First-principles data

1. 2H-MoS2 (space group #194), Ni atom occupying a Mo lattice site: r2SCAN+rVV10 with HSE06 band edges (remark: a lower state may be missing; this method missed its lab check on levels) zero-phonon transition energy for electron capture by the q = 0 defect 0.87 eV, relaxation energy for electron capture in charge state 0 0.06 eV, FWHM at 300 K of the luminescence from electron capture by a centre of charge 0 0.13 eV
2. cristobalite-like GeSe2 (space group #122), Hf atom occupying a Ge lattice site: r2SCAN+rVV10 with HSE06 band edges 0–0 transition energy for hole capture starting from charge state -2 1.53 eV, E_rel (h⁺ capture at q = -2) 0.42 eV, ⟨ħω⟩ (h⁺ capture, initial q = -2) 19 meV, lower bound on the Huang–Rhys factor S for hole capture in charge state -2 22.8, ΔEb (classical, nonradiative hole capture, q = -2) 0.73 eV, FWHM at 300 K of the luminescence from hole capture by a centre of charge -2 0.36 eV
3. tetragonal BaTiO3 (space group P4mm), Mo on Ti's site: DD-RSH-CAM (remark: the perfect host is probably unstable at 0 K) 0–0 transition energy for hole capture starting from charge state +1 2.72 eV, E_rel (h⁺ capture at q = +1) 1.29 eV, ⟨ħω⟩ (h⁺ capture, initial q = +1) 79 meV, lower bound on the Huang–Rhys factor S for hole capture in charge state +1 16.4, ΔEb (classical, nonradiative hole capture, q = +1) 0.39 eV, vertical emission energy for radiative hole capture by the +1 state 1.43 eV
4. sinoite (Si2ON2), In atom occupying a Si lattice site: DD-RSH-CAM (remark: a lower state may be missing; this method missed its lab check on levels) zero-phonon transition energy for electron capture by the q = 0 defect 6.19 eV, relaxation energy for electron capture in charge state 0 1.23 eV, average phonon energy ⟨ħω⟩ for electron trapping at a defect of charge 0 92 meV, lower-bound estimate of the Huang–Rhys parameter S for electron trapping in charge state 0 13.4, classical energy barrier to non-radiative electron capture by the defect in charge state 0 4.97 eV, vertical emission energy for radiative electron capture by the 0 state 4.95 eV